Simulation summary

compound, symmetry, case, functional, remark, result
vacuum-separated HfO2 (-101) slab containing 8 cation layers and constructed from the monoclinic structure (space group P21/c), -, with 3 NH3 taken up on each face per 35 Å² cell, r2SCAN+rVV10, not checked against measurements; some molecules are loosely bound and turn easily; sensitive to the arrangement of H; the k-mesh can miss a band edge, E_EA from the bulk CB edge on the high-vacuum-level side of the film 0.12 eV; electron affinity from the bulk CBM at the surface with the lower vacuum level -0.40 eV
beta-Ga2O3 (C2/m) containing 3.2×10²¹ zirconium atoms per cubic centimeter in place of 8.33% of its gallium atoms, -, "periodic array of neutral dopants, site beside 6 O, at the undoped r2SCAN lattice, no spin-orbit coupling", LAK on r2SCAN geometries, not checked against measurements, "electron–dopant coupling strength (RMS matrix element × cell volume, Δk = 0.87 Å⁻¹, 1.74 eV from the CB edge) 23 eV Å³"
interstitial H in amorphous In-Ga-Zn oxide (In:Ga:Zn = 2:3:1), -, 174-atom sample no. 4, DD-PBE0, a learned potential made the glass; not checked against measurements, "(+1/-1) transition level below the conduction band minimum (most stable site for each charge state, hydride only for charge -1) -0.49 eV; trap depth below E_C of the (+1/-1) level, with the energetically preferred site taken for each charge -0.16 eV"
amorphous indium gallium oxide with an atomic In:Ga ratio of 2:1, -, "O atom (neighbours Ga at 1.89 Å (which has 4 O), Ga at 1.94 Å (4 O), In at 2.39 Å (6 O); 3.24 Å from the defect) at an O vacancy (charge 0; the missing O was bonded to 1 In and 2 Ga; nearest metals In at 1.7 Å, Ga at 1.8 Å, Ga at 2.5 Å, Ga at 3.3 Å and In at 3.4 Å)", HSE06 on r2SCAN geometries, such values missed their lab check; a learned potential made the glass; includes a lasting rearrangement of the glass, ¹⁷O quadrupolar coupling constant C_Q -4.43 MHz; quadrupole asymmetry parameter η 0.82
cluster of 4 Ir atoms on graphene, -, unreacted with the surface, r2SCAN+rVV10, this method missed its lab check, energy of the heaped or upright form less the flat-lying form -1.04 eV
Cu1 S4 Zr2, "Fd-3m, #227", r2SCAN structure, r2SCAN + Boltzmann transport with a constant mean free path, this method missed its lab check, ordinary low-field Hall coefficient R_H at 295 K (negative for electrons) -8.18 ×10⁻¹⁰ m³/C
the gas-phase reaction CH3N(CH3)CH2C(CH3)O → CH3N(CH2)CH3 + CH3CO, -, -, ωB97M-V//PBE0-D3(BJ), not checked against measurements, reaction enthalpy at 298 K 308.6 kJ/mol
an N vacancy near the interface of SiO2 on GaN(1-100), -, "4.4 Å into the GaN from interface 2, at a site bonded to 4 Ga", HSE06, one site in one model, "M_tot (spin) for charge state +3 0.00 Bohr magnetons; d(Ga–Ga), shortest across the vacancy in the +3 charge state 3.86 Å"
zinc-blende InAs, F-43m, "Se on As's site, charge +1, no free-carrier scattering, 1e20 defects/cm³", r2SCAN + T-matrix and Boltzmann transport, this method missed its lab check on dopants that give free carriers; the defect's scattering is probably a little low; the host's gap nearly or wholly closes in this functional, κ_ph at T = 200 K 32.6 W/(m K); κ_ph at T = 400 K 15.1 W/(m K); κ_ph at T = 600 K 9.28 W/(m K)
titanium disilicide, "Fddd, #70", "In solute, rich limits set by the pure elements or spontaneous vacancies, ignoring other compounds", r2SCAN, not checked against measurements, "equilibrium E_a for interstitial diffusion from the ground-state site, Ti-rich 4.45 eV; equilibrium E_a for interstitial diffusion from the ground-state site, Si-rich 3.66 eV"
ZrSiO4, I41/amd, "vacancy of Zr next to interstitial H, in its lowest form at each charge", r2SCAN, not checked against measurements, trap level E_t − E_v (-1/-3) 0.95 eV; pressure coefficient of the energy separation from the VBM up to the (-1/-3) level 15 meV/GPa; pressure coefficient of the energy separation from the (-1/-3) level up to the CBM 12 meV/GPa
gas-phase dissociation Ni(CO)3(NMe3) → Ni(CO)3 + NMe3, -, -, ωB97M-V//ωB97X-D3(BJ), not checked against measurements, D_0 0.68 eV
gas-phase reaction CoCp(CO)2 + Si(OH)(NH2)3 → Co(OSi(NH2)3)(CO)2 + CpH, -, second reactant: a molecular model of a silanol on nitride; surface modeled: silicon nitride, ωB97X-D3(BJ), "the new group bends back onto the metal, which a surface may not allow; a ground state's spin is unsure", length of the new cobalt–oxygen bond in the first reaction product 1.90 Å; Mayer bond index for the Co-O bond formed in the first product 0.63; q_Hirshfeld(Co) in product 1 0.16 e
a-InGaZnO4 at a low density of 5.53 g/cm³, -, "O atom (of a hydroxyl; neighbours In at 2.15 Å (which has 6 O), In at 2.19 Å (6 O), In at 2.48 Å (6 O); H at 0.964 Å; 0.96 Å from the defect) at interstitial H (charge +1; as a hydroxyl; nearest metals In at 2.6 Å, Zn at 2.7 Å, In at 2.8 Å, Ga at 3.0 Å and In at 3.1 Å)", r2SCAN, "not checked against measurements; a learned potential made the glass; without the cell's charged background, about 0.2 eV higher per unit of positive charge; with the core hole its sign may differ", initial-state O 1s core-level binding energy shift relative to the O average in the defect-free film 0.82 eV; initial-state chemical shift of the O 1s XPS binding energy from the same atom's defect-free value 1.59 eV
an O vacancy near the interface of HfO2/SiO2 on Si(001), -, "0.3 Å into the Si from interface 1, the upper (001) face of Si against SiO2, total charge 0, reaction: among the atoms of Si-Si + HCl, a step that breaks Si-Si, Hf-Cl and O-H and forms Si-H, Si-Cl and Si-H", r2SCAN+rVV10, "one path at one site in one model; a more direct path may be much lower; an end point may not be fully relaxed; more than one step, with one saddle converged; the path dips below its end; not checked against measurements", reverse energy barrier 0.76 eV
hydroxylated monoclinic ZrO2(-111) surface (4.5 bridging OH/nm²), -, "surface Zr atom (bonded to 6 O, and to N of the adsorbate; 1.2 Å below the adsorbate-free surface's top heavy atom) beside intact adsorbed SiMe3(NHSiMe3), coverage 0.75 per nm²", r2SCAN ΔSCF on r2SCAN+rVV10 geometries, "its lab check passed, but had no case like this; a bond of the surface opens; less sure for a transition metal in a compound", binding energy offset of the zirconium 3d5/2 photoemission peak from the substrate's own peak 0.24 eV; initial-state contribution to the Zr 3d5/2 core-level shift relative to the substrate peak 0.26 eV; Zr 3d5/2 core-level shift from the substrate line (final-state part only) -0.02 eV
rhodium aluminide, "Pm-3m, #221", "atomic site-swapping disorder, long-range order parameter 0.00, where 1 is ordered and 0 random", r2SCAN on PBEsol geometries, "the lattice partly rebuilt itself on relaxing; a cell changed shape, which a film might not allow; not fully relaxed", density of states at the Fermi level 0.47 states/(eV atom); E − E_perfect per atom 0.465 eV/atom
O vacancy with added H and F near the interface of amorphous Al2O3 on amorphous InGaZnO4, -, 0.7 Å into the amorphous InGaZnO4 from interface 2, HISS, one site in one model; not checked against measurements, binding energy (positive if bound) relative to a free H atom and a free F atom (charge +1 before and after) 7.41 eV; binding energy (positive if bound) relative to a free H atom and a free F atom (charge 0 before and after) 8.11 eV
Al adatom on Al/Lu-terminated C15 Al2Lu(110), -, "ideal cut, lowest-energy termination", RPBE, the same calculation in r2SCAN missed its lab check on pure metals' adatoms; this ideal face wouldn't be stable in equilibrium, migration barrier along [-110] 1.50 eV
"α-quartz SiO2(0001) with 9.7 geminal silanols per nm², following Cl-for-OH substitution at 3.5 per nm²", -, "removal of one surface atom as SiCl4(g), 1.44 nm² cell", RPBE//r2SCAN+rVV10, not checked against measurements; an upper bound, "minimum removal energy over the sites sampled, any ligands coming from the surface 5.58 eV"
a-InGaZnO (In:Ga:Zn = 1:3:6), -, "O atom (bonded to 2 Ga and 1 Zn; to 2 Ga and 2 Zn without the defect; 3.36 Å from the defect) at an O vacancy (charge +2; the missing O was bonded to 1 In and 3 Zn; nearest metals Zn at 2.2 Å, In at 2.4 Å, Zn at 2.8 Å, Ga at 3.0 Å and Zn at 3.0 Å)", r2SCAN, such values missed their lab check; a learned potential made the glass, ¹⁷O quadrupolar coupling constant C_Q 4.68 MHz; quadrupole asymmetry parameter η 0.77
NbI2 adsorbed on Si-terminated NbSi2(10-12), -, -, rev-vdW-DF2, this method missed its lab check; the surface itself rearranges, formation energy w.r.t. Nb(s) + HI(g) + H2(g) -3.87 eV
am-In2O3, -, "O atom (bonded to 4 In at 2.13 to 2.41 Å), defect-free, quenched sample 4", LAK on r2SCAN geometries, such values missed their lab check; a learned potential made the glass, ¹⁷O quadrupolar coupling constant C_Q -0.97 MHz
amorphous Si3N4 with 4.3 NH2 and 4.3 NH per nm², -, "MoCl5 adsorbed on a full inhibitor layer of hexafluoroacetylacetone (enol) (bound by Hhfac + NH2* → C5HO2F6* + NH3; 1.7 per nm²), 1.16 nm² cell", r2SCAN+rVV10, not checked against measurements; one patch of a glass that a learned potential made; the slab has a lower form, molecular ΔE_ads (negative for binding) -0.66 eV